Simulation summary

At the r2SCAN+D3(BJ) level, W2VS4Te2 in P3m1 shows a net magnetic moment of 0.11 μB per atom.